[PET-MAD-S 1.6 (machine-learned potential)] monoclinic Cu2GeS3 [Cc], +1.6% uniaxial strain along [001] (remark: without LO-TO splitting): highest Γ-point phonon frequency = 384 cm^-1
[r²SCAN] Li2AgBiBr6 [R3]: ΔEf = -1.22 eV per atom
[HSE12] La6InAgZn4 [I4/mmm]: calculated band gap = 0.00 eV
[r2SCAN+D3(BJ)] ordered Al2Se0.5S2.5 [Cm]: ΔEf = -1.25 eV per atom
[r2SCAN+D3(BJ)-ATM] Li2BeSiTe4 [I-4]: ε(0) = 8.1
[r²SCAN] NaBaAgSnS4 [I-4]: electron effective mass m* = 0.33 m₀
[GGA-PBEsol] CdHg2ZnTe4 [R3m]: VRH shear modulus G = 15.39 GPa, Young's modulus E in the Hill approximation = 41.27 GPa, c11 = 66.65 GPa, c12 = 32.56 GPa, c13 = 28.90 GPa, c33 = 74.16 GPa
[r2SCAN+D4] Rb2Na2ThO4 [C2/m]: ε(0) = 9.5